Simulation summary

[DFT-PBEsol] YRuSi in P-6m2, No. 187: (ρλ)_avg over directions = 11.89 10⁻¹⁶ Ω m², in-plane ρλ product = 12.61 10⁻¹⁶ Ω m², bulk resistivity × MFP, c direction = 10.68 10⁻¹⁶ Ω m², Hill-averaged Poisson ratio = 0.373, longitudinal sound velocity vl (polycrystalline) = 4.584 km s⁻¹, transverse acoustic velocity vT in polycrystalline form = 2.066 km s⁻¹
[DFT-PBEsol] Ti2GaC in R3m: (ρλ)_avg over directions = 17.94 10⁻¹⁶ Ω m², in-plane ρλ product = 12.69 10⁻¹⁶ Ω m², bulk resistivity × MFP, c direction = 103.8 10⁻¹⁶ Ω m², Hill-averaged Poisson ratio = 0.200, longitudinal sound velocity vl (polycrystalline) = 7.345 km s⁻¹, transverse acoustic velocity vT in polycrystalline form = 4.496 km s⁻¹
[DFT-PBEsol] NiCu2Al in P4/mmm, No. 123, constrained to the TiCu2Al lattice: (ρλ)_avg over directions = 10.42 10⁻¹⁶ Ω m², in-plane ρλ product = 8.881 10⁻¹⁶ Ω m², bulk resistivity × MFP, c direction = 15.92 10⁻¹⁶ Ω m²
[DFT-PBEsol] Ba2ZnSi in R3m, No. 160: (ρλ)_avg over directions = 30.08 10⁻¹⁶ Ω m², in-plane ρλ product = 27.12 10⁻¹⁶ Ω m², bulk resistivity × MFP, c direction = 38.51 10⁻¹⁶ Ω m², Hill-averaged Poisson ratio = 0.289
[DFT-PBEsol] PtCuAg2 in P4mm: (ρλ)_avg over directions = 9.435 10⁻¹⁶ Ω m², in-plane ρλ product = 8.506 10⁻¹⁶ Ω m², bulk resistivity × MFP, c direction = 12.07 10⁻¹⁶ Ω m², Hill-averaged Poisson ratio = 0.360, longitudinal sound velocity vl (polycrystalline) = 4.141 km s⁻¹, transverse acoustic velocity vT in polycrystalline form = 1.938 km s⁻¹
[DFT-PBEsol] SrPd2Zn in R-3m, No. 166: (ρλ)_avg over directions = 16.73 10⁻¹⁶ Ω m², in-plane ρλ product = 14.03 10⁻¹⁶ Ω m², bulk resistivity × MFP, c direction = 27.16 10⁻¹⁶ Ω m², Hill-averaged Poisson ratio = 0.291, longitudinal sound velocity vl (polycrystalline) = 3.654 km s⁻¹, transverse acoustic velocity vT in polycrystalline form = 1.983 km s⁻¹
[DFT-PBEsol] MgVN2 in R-3m, No. 166: (ρλ)_avg over directions = 8.616 10⁻¹⁶ Ω m², in-plane ρλ product = 6.261 10⁻¹⁶ Ω m², bulk resistivity × MFP, c direction = 34.81 10⁻¹⁶ Ω m², Hill-averaged Poisson ratio = 0.208, longitudinal sound velocity vl (polycrystalline) = 9.859 km s⁻¹, transverse acoustic velocity vT in polycrystalline form = 5.988 km s⁻¹
[DFT-PBEsol] CaLuZn in I4mm, No. 107: (ρλ)_avg over directions = 17.81 10⁻¹⁶ Ω m², in-plane ρλ product = 18.39 10⁻¹⁶ Ω m², bulk resistivity × MFP, c direction = 16.77 10⁻¹⁶ Ω m², Hill-averaged Poisson ratio = 0.234, longitudinal sound velocity vl (polycrystalline) = 3.561 km s⁻¹, transverse acoustic velocity vT in polycrystalline form = 2.099 km s⁻¹
[DFT-PBEsol] VIrGa in I4mm, No. 107: (ρλ)_avg over directions = 10.84 10⁻¹⁶ Ω m², in-plane ρλ product = 13.69 10⁻¹⁶ Ω m², bulk resistivity × MFP, c direction = 7.655 10⁻¹⁶ Ω m², Hill-averaged Poisson ratio = 0.307, longitudinal sound velocity vl (polycrystalline) = 5.219 km s⁻¹, transverse acoustic velocity vT in polycrystalline form = 2.756 km s⁻¹
[DFT-PBEsol] Ir2CuAl in P4mm, No. 99: (ρλ)_avg over directions = 8.795 10⁻¹⁶ Ω m², in-plane ρλ product = 6.343 10⁻¹⁶ Ω m², bulk resistivity × MFP, c direction = 38.78 10⁻¹⁶ Ω m², Hill-averaged Poisson ratio = 0.319, longitudinal sound velocity vl (polycrystalline) = 5.026 km s⁻¹, transverse acoustic velocity vT in polycrystalline form = 2.593 km s⁻¹
[DFT-PBEsol] NbCu2 in P6/mmm, No. 191: (ρλ)_avg over directions = 15.55 10⁻¹⁶ Ω m², in-plane ρλ product = 29.33 10⁻¹⁶ Ω m², bulk resistivity × MFP, c direction = 8.017 10⁻¹⁶ Ω m², Hill-averaged Poisson ratio = 0.290, longitudinal sound velocity vl (polycrystalline) = 5.779 km s⁻¹, transverse acoustic velocity vT in polycrystalline form = 3.142 km s⁻¹
[DFT-r2SCAN] MoNiSn in P6_3/mmc, No. 194, constrained to the NbNiSn lattice: (ρλ)_avg over directions = 17.23 10⁻¹⁶ Ω m², in-plane ρλ product = 19.61 10⁻¹⁶ Ω m², bulk resistivity × MFP, c direction = 13.87 10⁻¹⁶ Ω m²
[DFT-PBEsol] Zr2InZn in P4/mmm, No. 123: (ρλ)_avg over directions = 13.61 10⁻¹⁶ Ω m², in-plane ρλ product = 10.65 10⁻¹⁶ Ω m², Hill-averaged Poisson ratio = 0.312, longitudinal sound velocity vl (polycrystalline) = 4.670 km s⁻¹, transverse acoustic velocity vT in polycrystalline form = 2.439 km s⁻¹, ΘD (elastic) = 302.1 K
[DFT-PBEsol] HfIr2Zn in P4/mmm, No. 123: (ρλ)_avg over directions = 24.18 10⁻¹⁶ Ω m², in-plane ρλ product = 27.77 10⁻¹⁶ Ω m², bulk resistivity × MFP, c direction = 19.21 10⁻¹⁶ Ω m², Hill-averaged Poisson ratio = 0.327, longitudinal sound velocity vl (polycrystalline) = 4.532 km s⁻¹, transverse acoustic velocity vT in polycrystalline form = 2.297 km s⁻¹
[DFT-PBEsol] WCu2Ag in P4/mmm, No. 123: (ρλ)_avg over directions = 9.344 10⁻¹⁶ Ω m², in-plane ρλ product = 7.658 10⁻¹⁶ Ω m², bulk resistivity × MFP, c direction = 16.70 10⁻¹⁶ Ω m², Hill-averaged Poisson ratio = 0.346, longitudinal sound velocity vl (polycrystalline) = 4.609 km s⁻¹, transverse acoustic velocity vT in polycrystalline form = 2.235 km s⁻¹
[DFT-PBEsol] ZrAg2In in P4mm: (ρλ)_avg over directions = 11.98 10⁻¹⁶ Ω m², in-plane ρλ product = 12.15 10⁻¹⁶ Ω m², bulk resistivity × MFP, c direction = 11.65 10⁻¹⁶ Ω m², Hill-averaged Poisson ratio = 0.379, longitudinal sound velocity vl (polycrystalline) = 4.004 km s⁻¹, transverse acoustic velocity vT in polycrystalline form = 1.769 km s⁻¹
[DFT-PBEsol] AgZr2Sn in I4/mmm, No. 139: (ρλ)_avg over directions = 11.89 10⁻¹⁶ Ω m², in-plane ρλ product = 9.547 10⁻¹⁶ Ω m², Hill-averaged Poisson ratio = 0.355, longitudinal sound velocity vl (polycrystalline) = 4.467 km s⁻¹, transverse acoustic velocity vT in polycrystalline form = 2.116 km s⁻¹, ΘD (elastic) = 260.3 K
[DFT-PBEsol] HfPdSi in P-6m2, No. 187: (ρλ)_avg over directions = 14.45 10⁻¹⁶ Ω m², in-plane ρλ product = 19.40 10⁻¹⁶ Ω m², bulk resistivity × MFP, c direction = 9.565 10⁻¹⁶ Ω m², Hill-averaged Poisson ratio = 0.298, longitudinal sound velocity vl (polycrystalline) = 5.133 km s⁻¹, transverse acoustic velocity vT in polycrystalline form = 2.751 km s⁻¹
[DFT-PBEsol] VMoC2 in R3m, No. 160: (ρλ)_avg over directions = 9.993 10⁻¹⁶ Ω m², in-plane ρλ product = 12.26 10⁻¹⁶ Ω m², bulk resistivity × MFP, c direction = 7.297 10⁻¹⁶ Ω m², Hill-averaged Poisson ratio = 0.238, longitudinal sound velocity vl (polycrystalline) = 9.234 km s⁻¹, transverse acoustic velocity vT in polycrystalline form = 5.412 km s⁻¹
[DFT-PBEsol] Y2AuCu in P4/mmm, No. 123: (ρλ)_avg over directions = 12.51 10⁻¹⁶ Ω m², in-plane ρλ product = 13.15 10⁻¹⁶ Ω m², bulk resistivity × MFP, c direction = 11.39 10⁻¹⁶ Ω m², Hill-averaged Poisson ratio = 0.321, longitudinal sound velocity vl (polycrystalline) = 3.996 km s⁻¹, transverse acoustic velocity vT in polycrystalline form = 2.050 km s⁻¹
[DFT-PBEsol] PtCu2Al in P4/mmm, No. 123: (ρλ)_avg over directions = 8.447 10⁻¹⁶ Ω m², in-plane ρλ product = 8.053 10⁻¹⁶ Ω m², bulk resistivity × MFP, c direction = 9.366 10⁻¹⁶ Ω m², Hill-averaged Poisson ratio = 0.341, longitudinal sound velocity vl (polycrystalline) = 4.939 km s⁻¹, transverse acoustic velocity vT in polycrystalline form = 2.429 km s⁻¹
[DFT-PBEsol] ZrNi2Cu in I-4m2, No. 119: (ρλ)_avg over directions = 15.29 10⁻¹⁶ Ω m², in-plane ρλ product = 11.98 10⁻¹⁶ Ω m², bulk resistivity × MFP, c direction = 34.16 10⁻¹⁶ Ω m², Hill-averaged Poisson ratio = 0.327, longitudinal sound velocity vl (polycrystalline) = 5.565 km s⁻¹, transverse acoustic velocity vT in polycrystalline form = 2.822 km s⁻¹
[DFT-PBEsol] NbVIr2 in P4/mmm, No. 123: (ρλ)_avg over directions = 6.822 10⁻¹⁶ Ω m², in-plane ρλ product = 5.314 10⁻¹⁶ Ω m², bulk resistivity × MFP, c direction = 15.77 10⁻¹⁶ Ω m², Hill-averaged Poisson ratio = 0.307, longitudinal sound velocity vl (polycrystalline) = 5.533 km s⁻¹, transverse acoustic velocity vT in polycrystalline form = 2.918 km s⁻¹
[optPBE-vdW] MgScCu in I4mm, No. 107: (ρλ)_avg over directions = 9.936 10⁻¹⁶ Ω m², in-plane ρλ product = 10.18 10⁻¹⁶ Ω m², bulk resistivity × MFP, c direction = 9.481 10⁻¹⁶ Ω m², Hill-averaged Poisson ratio = 0.257, longitudinal sound velocity vl (polycrystalline) = 5.196 km s⁻¹, transverse acoustic velocity vT in polycrystalline form = 2.970 km s⁻¹
[DFT-PBEsol] TaNi in P4/mmm: (ρλ)_avg over directions = 5.716 10⁻¹⁶ Ω m², in-plane ρλ product = 5.436 10⁻¹⁶ Ω m², bulk resistivity × MFP, c direction = 6.374 10⁻¹⁶ Ω m², Hill-averaged Poisson ratio = 0.378, longitudinal sound velocity vl (polycrystalline) = 4.611 km s⁻¹, transverse acoustic velocity vT in polycrystalline form = 2.041 km s⁻¹
[DFT-PBEsol] AlPtS2 in R-3m, No. 166: (ρλ)_avg over directions = 15.79 10⁻¹⁶ Ω m², in-plane ρλ product = 13.66 10⁻¹⁶ Ω m², bulk resistivity × MFP, c direction = 22.99 10⁻¹⁶ Ω m², Hill-averaged Poisson ratio = 0.353, longitudinal sound velocity vl (polycrystalline) = 4.641 km s⁻¹, transverse acoustic velocity vT in polycrystalline form = 2.211 km s⁻¹
[DFT-PBEsol] CaZn2Al in R-3m, No. 166: (ρλ)_avg over directions = 11.44 10⁻¹⁶ Ω m², in-plane ρλ product = 10.03 10⁻¹⁶ Ω m², bulk resistivity × MFP, c direction = 15.94 10⁻¹⁶ Ω m², Hill-averaged Poisson ratio = 0.266, longitudinal sound velocity vl (polycrystalline) = 4.701 km s⁻¹, transverse acoustic velocity vT in polycrystalline form = 2.656 km s⁻¹
[DFT-PBEsol] TiRhCu2 in P4/mmm, No. 123: (ρλ)_avg over directions = 10.63 10⁻¹⁶ Ω m², in-plane ρλ product = 8.673 10⁻¹⁶ Ω m², bulk resistivity × MFP, c direction = 19.40 10⁻¹⁶ Ω m², Hill-averaged Poisson ratio = 0.373, longitudinal sound velocity vl (polycrystalline) = 5.400 km s⁻¹, transverse acoustic velocity vT in polycrystalline form = 2.430 km s⁻¹
[DFT-PBEsol] SrLa in P-6m2, No. 187: (ρλ)_avg over directions = 17.16 10⁻¹⁶ Ω m², in-plane ρλ product = 20.84 10⁻¹⁶ Ω m², bulk resistivity × MFP, c direction = 12.67 10⁻¹⁶ Ω m², Hill-averaged Poisson ratio = 0.289, longitudinal sound velocity vl (polycrystalline) = 2.748 km s⁻¹, transverse acoustic velocity vT in polycrystalline form = 1.498 km s⁻¹
[DFT-PBEsol] V2IrCu in P4/mmm: (ρλ)_avg over directions = 5.727 10⁻¹⁶ Ω m², in-plane ρλ product = 4.591 10⁻¹⁶ Ω m², bulk resistivity × MFP, c direction = 11.34 10⁻¹⁶ Ω m², Hill-averaged Poisson ratio = 0.330, longitudinal sound velocity vl (polycrystalline) = 5.463 km s⁻¹, transverse acoustic velocity vT in polycrystalline form = 2.755 km s⁻¹
[DFT-PBEsol] CaLuS2 in P4/mmm, No. 123: (ρλ)_avg over directions = 16.45 10⁻¹⁶ Ω m², in-plane ρλ product = 16.01 10⁻¹⁶ Ω m², bulk resistivity × MFP, c direction = 17.41 10⁻¹⁶ Ω m², Hill-averaged Poisson ratio = 0.231, longitudinal sound velocity vl (polycrystalline) = 5.302 km s⁻¹, transverse acoustic velocity vT in polycrystalline form = 3.134 km s⁻¹
[DFT-PBEsol] HfRh2Cu in P4/mmm, No. 123: (ρλ)_avg over directions = 10.62 10⁻¹⁶ Ω m², in-plane ρλ product = 8.742 10⁻¹⁶ Ω m², bulk resistivity × MFP, c direction = 18.59 10⁻¹⁶ Ω m², Hill-averaged Poisson ratio = 0.308, longitudinal sound velocity vl (polycrystalline) = 5.137 km s⁻¹, transverse acoustic velocity vT in polycrystalline form = 2.708 km s⁻¹